formula	functional	remark	d_min(Cl–Sc), adsorbate Cl to surface Sc [angstrom]	intra-adsorbate C–N bond length [angstrom]	intra-adsorbate N–Si bond length [angstrom]	maximum Si-Cl bond length within the adsorbate [angstrom]
SiCl3N(CH3)2 adsorbed on Sc/Si-terminated ScSi(010) (axes c < a < b)	rev-vdW-DF2	some starts fell apart, so it may be short-lived	2.73	1.46	1.70	2.12